DFT-r2SCAN gives MgPr3 (I4/mmm) a formation enthalpy of 0.0 eV atom⁻¹.

DFT-r2SCAN gives N2Zr3 (R-3m) a formation enthalpy of -1.6 eV atom⁻¹.

r²SCAN+U gives KO6Si2V (C2/c) a formation enthalpy of -2.8 eV atom⁻¹.

optB86b-vdW predicts that molybdenum sulfide selenide (MoSeS) (P-3m1) has a formation enthalpy of -0.8 eV atom⁻¹.

r²SCANh predicts that Ag8Cd3Ga8S32SrZn12 (P1) has a formation enthalpy of -0.9 eV atom⁻¹.

DFT-r2SCAN gives Au9Sn (C2/m) a formation enthalpy of 0.0 eV atom⁻¹.

DFT-r2SCAN gives CaCuSb (P63/mmc) a formation enthalpy of -0.8 eV atom⁻¹.

r²SCAN+rVV10 predicts that LiCu2PSe4 (I-42m) has a formation enthalpy of -0.4 eV atom⁻¹.

r²SCAN+rVV10 predicts that Al3BaCa2Ga2 (P63/mmc) has a formation enthalpy of -0.5 eV atom⁻¹.

r²SCAN+rVV10 gives Tl2MgF8 (C2/m) a formation enthalpy of -2.5 eV atom⁻¹.

r²SCANh predicts that InS4Sc2 (Fd-3m) has a formation enthalpy of -1.7 eV atom⁻¹.

r²SCAN+rVV10 gives NaNb6Se8 (P-3) a formation enthalpy of -1.1 eV atom⁻¹.

r²SCANh predicts that Ti15TaS32 (R-3m) has a formation enthalpy of -1.5 eV atom⁻¹.

DFT-r2SCAN predicts that AsBrCd2 (I-42d) has a formation enthalpy of -0.5 eV atom⁻¹.

r²SCAN+rVV10 predicts that As2MnSr2 (Cmc21) has a formation enthalpy of -1.2 eV atom⁻¹.

DFT-r2SCAN gives Al31Mn (Pm-3m) a formation enthalpy of 0.0 eV atom⁻¹.

r²SCAN+rVV10 gives TiMoTc2 (Fm-3m) a formation enthalpy of -0.4 eV atom⁻¹.

optB86b-vdW gives PSe2 (C2) a formation enthalpy of 0.0 eV atom⁻¹.

r²SCAN+rVV10 predicts that CsI9Zr2 (P2/c) has a formation enthalpy of -1.2 eV atom⁻¹.

DFT-r2SCAN predicts that CsTeSe3 (P21/c) has a formation enthalpy of -0.6 eV atom⁻¹.

DFT-r2SCAN gives AsInTe3 (P21/c) a formation enthalpy of -0.1 eV atom⁻¹.

r²SCAN+rVV10 gives zinc cyanamide (ZnCN2) (R-3m) a formation enthalpy of -0.1 eV atom⁻¹.

DFT-r2SCAN predicts that N2NbSc (Pnma) has a formation enthalpy of -1.6 eV atom⁻¹.

DFT-r2SCAN predicts that Si6Ta3V7 (P-62m) has a formation enthalpy of -0.6 eV atom⁻¹.

DFT-r2SCAN gives Hf3TiV8 (Cm) a formation enthalpy of 0.1 eV atom⁻¹.

DFT-r2SCAN gives alpha-manganese molybdate a formation enthalpy of -2.1 eV atom⁻¹. Measurements on it find a formation enthalpy of -284.8 kcal/mol, or -2.058 eV/atom (298 K, solution calorimetry).

DFT-r2SCAN gives Li5O4Sc (Pbca) a formation enthalpy of -2.4 eV atom⁻¹.

DFT-r2SCAN gives B3Nb2 (Cmcm) a formation enthalpy of -0.8 eV atom⁻¹.

DFT-PBEsol gives AlC2Ta3 MAX phase a formation enthalpy of -0.6 eV atom⁻¹.

r²SCAN+rVV10 predicts that Cu4Ga2Zn3 (R-3m) has a formation enthalpy of -0.1 eV atom⁻¹.

DFT-r2SCAN predicts that CdPd4Pt4 (I4/mmm) has a formation enthalpy of -0.1 eV atom⁻¹.

DFT-r2SCAN gives TaCo3 (R-3m) a formation enthalpy of -0.1 eV atom⁻¹.